Simulation summary

Pt3AuSb8 in R-3, (0001) surface, 3.8 Å film / HSE06 (remark: doubtful) / density of states within about 0.2 eV of the Fermi level: 0.396 states/eV per atom
Al<sub>5</sub>Pt<sub>4</sub>Rh(101) slab in P4/m, 11.3 Å thin film / LDA / density of states within about 0.2 eV of the Fermi level: 0.398 states/eV per atom